{"compound": "oxidative attack of H2O2 together with HF on the Si–Si bond of the silicon model cluster SiH(SiH3)F-SiH3 in water", "system": "nonconcerted oxidation, 3 additional explicit H₂O, 1 M preformed etchant complex", "method": "DLPNO-CCSD(T)/CBS//B3LYP-D4 plus ωB97M-V/SMD solvation", "remark": "this method missed its lab check", "G_rel of the intermediate (adduct, 25 °C, separated reactants as reference) [kJ mol⁻¹]": 55.2, "Gibbs free energy of TS2 relative to the free reactants at 25 °C (2 Si–O bonds form, Si–Si breaks and O–O breaks) [kJ mol⁻¹]": 87.6, "product-complex free energy at 25 °C, referenced to the free reactants [kJ mol⁻¹]": -512.2}
{"compound": "the aqueous oxidation of the Si-Si bond of SiF-Si at a corner of a ten-atom cage cut from silicon and capped with H, as on a (111) face (a cluster model of silicon) by HO2⁻", "system": "3 further explicit waters, etchant at 1 mol/L, multistep oxidation", "method": "ωB97M-V/SMD//B3LYP-D4", "remark": "this method missed its lab check", "intermediate Gibbs free energy w.r.t. reactants at infinite separation (unbroken bond, 25 °C) [kJ mol⁻¹]": 5.1, "G(TS2) − G(separated reactants) for Si–O bond making, Si–Si and O–O bond breaking and H transfer at 25 °C [kJ mol⁻¹]": 36.3}